PBEsol ΔSCF on r2SCAN+rVV10 geometries gives an N atom (in AlCl2H5HfN3; bonded to H, Al and Hf; donating an H bond to N) of the adsorbed product of the step Hf-N-H* + AlCl3 → Hf-N-AlCl2* + HCl (earlier: HfCl4 binds at N-H and loses Cl as HCl, then NH3 replaces the grafted group's Cl with NH2, releasing HCl (three times)) on NH2- and NH-covered beta-phase Si3N4(0001) (6.0 and 6.0 per nm², respectively) (0.67 nm⁻² coverage) (remark: its lab check passed, but had no case like this; the product may have lower forms) a N 1s core ionization energy (relative to the vacuum level of the surface with no adsorbate, calibrated using one experimental peak) of 399.81 eV and a ΔBE(N 1s) vs. the substrate peak of -0.74 eV.
r2SCAN ΔSCF on r2SCAN+rVV10 geometries gives an N atom (in C12H29HfN3; bonded to 2 C and Hf; N-C 1.46 Å, N-Hf 2.02 Å; one of 2 alike) of the adsorbed product of the step O-Hf(NEt2)3* + H → O-Hf(NEt2)2(NEtCHMe)* + H2 (earlier: Hf(NEt2)4 binds at O-H and loses NEt2 as HNEt2) on (101) surface of α-cristobalite SiO2 with a single-silanol density of 4.9 nm⁻² (0.61 nm⁻² coverage) (remark: its lab check passed, but had no case like this; the product may have lower forms) a N 1s core ionization energy (relative to the vacuum level of the surface with no adsorbate, calibrated using one experimental peak) of 402.63 eV.